Calculated properties

We ran r2SCAN with HSE06 band edges on interstitial O in orthorhombic Mg₂OSe [#59] (remark: further charges may be stable) and found that its transition level above valence band (0/-2) is 2.30 eV and its transition level below conduction band (0/-2) is 1.27 eV.
We ran r2SCAN with HSE06 band edges on Li at the Sr position in cubic strontium aluminum niobate (Sr₂AlNbO₆) [#225] and found that its transition level above valence band (0/-1) is 0.43 eV and its transition level below conduction band (0/-1) is 4.08 eV.
When N on S's site in Ag2CdSiSe2S2 [C2] is calculated with HSE06, the transition level above valence band (0/-1) is 0.44 eV and the transition level below conduction band (0/-1) is 1.28 eV.
When a S monovacancy in wurtz-kesterite SnCdAg₂S₄ (site 2a: 0.37 0.15 1.0) is calculated with DD-RSH-CAM (remark: further charges may be stable), the transition level above valence band (+2/0) is 0.51 eV and the transition level below conduction band (+2/0) is 1.56 eV.
When La on Hf's site next to Ta on Hf's site in HfO2 [Pca21] is calculated with r²SCAN (remark: some electrons of La_Hf–Ta_Hf(-5) may be the host's own; La_Hf–Ta_Hf(-5) may not be converged; some electrons of La_Hf–Ta_Hf(-6) may be the host's own; La_Hf–Ta_Hf(-6) may not be converged), the transition level above valence band (-5/-6) is 4.95 eV.
We ran r2SCAN+rVV10 with HSE06 band edges on a Se monovacancy in monoclinic InTm₂Na₃Se₆ [#12] (crystallographic position 8j, x/a = 0.24, y/b = 0.34, z/c = 0.73) (remark: further charges may be stable; 4f levels left out) and found that its transition level above valence band (+2/0) is 1.27 eV and its transition level below conduction band (+2/0) is 0.93 eV.
When interstitial Te in tetragonal In₂TeSe₄ [#87] is calculated with r2SCAN+rVV10 with HSE06 band edges, the transition level above valence band (+4/+3) is 0.48 eV, the transition level below conduction band (+4/+3) is 1.57 eV, the transition level above valence band (0/-2) is 1.63 eV and the transition level below conduction band (0/-2) is 0.42 eV.
When Mo at the In position adjacent to C at the O position in c-diindium trioxide is calculated with PBE0 (remark: C_O–Mo_In(+6) has rearranged away from the named sites; C_O–Mo_In(+6) may not be converged; the host may rearrange around C_O–Mo_In(+6); a level of C_O–Mo_In may be missing), the transition level above valence band (+6/+3) is 1.58 eV.
When interstitial Se in MgZn2Se3 [Cc] is calculated with r2SCAN with HSE06 band edges (remark: further charges may be stable), the transition level above valence band (+1/0) is 0.37 eV, the transition level below conduction band (+1/0) is 2.42 eV, the transition level above valence band (0/-2) is 2.78 eV and the transition level below conduction band (0/-2) is 0.00 eV.
We ran HSE06 on Ti on Si's site next to interstitial N in 4H-SiC [P63mc] (remark: Ti_Si–N_i can rearrange into a lower defect) and found that its transition level above valence band (+2/+1) is 0.38 eV, its transition level below conduction band (+2/+1) is 2.76 eV, its transition level above valence band (+1/0) is 0.59 eV, its transition level below conduction band (+1/0) is 2.55 eV, its transition level above valence band (0/-1) is 1.42 eV and its transition level below conduction band (0/-1) is 1.72 eV.
When Co at the Sn position in tetragonal SnAlCuSe₄ [#82] is calculated with r2SCAN+rVV10 with HSE06 band edges, the transition level above valence band (+1/0) is 0.25 eV, the transition level below conduction band (+1/0) is 1.34 eV, the transition level above valence band (0/-1) is 0.53 eV, the transition level below conduction band (0/-1) is 1.06 eV, the transition level above valence band (-1/-2) is 1.21 eV and the transition level below conduction band (-1/-2) is 0.38 eV.
When an Al monovacancy in orthorhombic AlSr₃P₃ [#64] is calculated with HSE06 (remark: further charges may be stable), the transition level above valence band (+3/+1) is 0.65 eV, the transition level below conduction band (+3/+1) is 1.15 eV, the transition level above valence band (+1/-3) is 0.86 eV and the transition level below conduction band (+1/-3) is 0.94 eV.
When antisite Se on the Zn sublattice in trigonal ordered ZnSe₀.₅S₀.₅ [#156] (1b site (1/3, 2/3, 0.48)) is calculated with r2SCAN with HSE06 band edges (remark: further charges may be stable), the transition level above valence band (+2/+1) is 0.28 eV, the transition level below conduction band (+2/+1) is 2.37 eV, the transition level above valence band (+1/0) is 0.76 eV, the transition level below conduction band (+1/0) is 1.90 eV, the transition level above valence band (0/-2) is 1.72 eV and the transition level below conduction band (0/-2) is 0.94 eV.
We ran DD-RSH-CAM on interstitial S in hexagonal diyttrium dioxide sulfide (remark: further charges may be stable) and found that its transition level above valence band (0/-2) is 3.06 eV and its transition level below conduction band (0/-2) is 1.82 eV.
When an interstitial F atom adjacent to Zr at the Si position in quartz (silicon(IV) oxide) [#154] is calculated with r²SCAN (remark: Zr_Si–F_i can rearrange into a lower defect), the transition level above valence band (0/-1) is 1.20 eV.
We ran DD-RSH-CAM on Nb on Mo's site in 3R-MoSeS [R3m] and found that its transition level above valence band (0/-1) is 0.08 eV and its transition level below conduction band (0/-1) is 1.27 eV.
We ran r2SCAN+rVV10 with HSE06 band edges on Sb at the Te position in rhombohedral dibismuth tritelluride (Wyckoff site 6c, atomic coordinates 0, 0, 0.21) and found that its transition level above valence band (0/-1) is 0.00 eV and its transition level below conduction band (0/-1) is 0.85 eV.
We ran HSE06 on Cl at the S position in tetragonal ZrP₂S₆ [#84] (8k site at (0.21, 0.31, 0.18)) and found that its transition level above valence band (+1/-1) is 1.65 eV and its transition level below conduction band (+1/-1) is 0.85 eV.
When Re on Mo's site in LiInMo3O8 [P3m1] is calculated with HSE06 (remark: further charges may be stable), the transition level above valence band (+1/0) is 1.34 eV and the transition level below conduction band (+1/0) is 1.34 eV.
When a Li monovacancy in triclinic Ti₇LiCs₃O₁₆ [#1] is calculated with DD-RSH-CAM (remark: further charges may be stable), the transition level above valence band (+3/0) is 1.69 eV, the transition level below conduction band (+3/0) is 4.58 eV, the transition level above valence band (0/-1) is 2.31 eV and the transition level below conduction band (0/-1) is 3.96 eV.
When antisite Ba on the Hf sublattice in monoclinic Hf₃Ba₂O₈ [#12] (4h site at (0, 0.26, 0.5)) is calculated with r2SCAN with HSE06 band edges, the transition level above valence band (-1/-2) is 1.72 eV and the transition level below conduction band (-1/-2) is 3.98 eV.
When a B monovacancy adjacent to Be at the B position in hexagonal boron nitride is calculated with HSE06 (remark: Be_B–v_B(-3) may not be converged; Be_B–v_B(-4) may not be converged; Be_B–v_B can rearrange into a lower defect), the transition level above valence band (-3/-4) is 5.18 eV and the transition level below conduction band (-3/-4) is 0.37 eV.
We ran r²SCAN on Mg on Hf's site next to Si on Hf's site in HfZrO4 [Pc] (an ordered alloy) (remark: the host may rearrange around Mg_Hf–Si_Hf(+1); a lower state of Mg_Hf–Si_Hf(+1) may be missing; the host may rearrange around Mg_Hf–Si_Hf(0)) and found that its transition level above valence band (+1/0) is 0.10 eV.
When N vacancy in Y2ScN3 [Immm] (site 4j at 0.5 0 0.16) is calculated with r2SCAN with HSE06 band edges (remark: further charges may be stable; By its imaginary polar vibration the perfect crystal would distort at 0 K, and these numbers are for the undistorted form; Its formation energy is below zero at every Fermi level, so either the crystal takes up this defect in bulk, or a competing phase that would limit it isn't listed), the transition level above valence band (+3/+2) is 0.27 eV and the transition level below conduction band (+3/+2) is 0.77 eV.
We ran r2SCAN with HSE06 band edges on F on O's site in quartz-type BAsO4 [P3121] (site 6c at 0.08 0.69 0.78) and found that its transition level above valence band (+1/-1) is 3.88 eV and its transition level below conduction band (+1/-1) is 2.68 eV.
We ran r2SCAN with HSE06 band edges on interstitial Hg in MgHgO2 [R-3m] and found that its transition level above valence band (+2/+1) is 1.99 eV, its transition level below conduction band (+2/+1) is 1.22 eV, its transition level above valence band (+1/0) is 2.30 eV, its transition level below conduction band (+1/0) is 0.91 eV, its transition level above valence band (0/-1) is 2.83 eV and its transition level below conduction band (0/-1) is 0.39 eV.
We ran DD-RSH-CAM on Zr at the La position in monoclinic lanthanum calcium oxoborate (Ca₄LaO(BO₃)₃) [#8] and found that its transition level above valence band (+1/0) is 6.79 eV, its transition level below conduction band (+1/0) is 1.27 eV, its transition level above valence band (0/-1) is 7.38 eV, its transition level below conduction band (0/-1) is 0.67 eV, its transition level above valence band (-1/-2) is 7.54 eV and its transition level below conduction band (-1/-2) is 0.52 eV.
When O vacancy in C20H14O2 [P-1] is calculated with r2SCAN+rVV10 with HSE06 band edges, the transition level above valence band (+1/0) is 1.19 eV and the transition level below conduction band (+1/0) is 2.39 eV.
When Sn at the Ga position adjacent to C at the O position in beta-gallium sesquioxide is calculated with PBE0 (remark: C_O–Sn_Ga(+5) may not be converged), the transition level above valence band (+5/+1) is 2.37 eV.
We ran HSE06 on Cl at the F position in triclinic C₃₂H₂₈F₆N₈O₄Zn [#2] (crystallographic site 2i, (x, y, z) = (0.5, 1.0, 0.66)) and found that its transition level above valence band (0/-1) is 4.55 eV, its transition level below conduction band (0/-1) is 0.72 eV, its transition level above valence band (-1/-2) is 5.00 eV and its transition level below conduction band (-1/-2) is 0.27 eV.
We ran r2SCAN with HSE06 band edges on an O monovacancy in monoclinic Cs₂I₄O₁₁ [#14] (on the 4e position, fractional coordinates 0.4, 0.03, 0.61) (remark: further charges may be stable) and found that its transition level above valence band (+2/0) is 1.90 eV and its transition level below conduction band (+2/0) is 2.43 eV.
We ran r2SCAN with HSE06 band edges on N at the O position in orthorhombic ZnCa₂O₃ [#36] (site 4a: 0 0.37 0.05) and found that its transition level above valence band (+3/+2) is 0.43 eV, its transition level below conduction band (+3/+2) is 3.64 eV, its transition level above valence band (+2/0) is 1.41 eV, its transition level below conduction band (+2/0) is 2.66 eV, its transition level above valence band (0/-1) is 2.20 eV and its transition level below conduction band (0/-1) is 1.87 eV.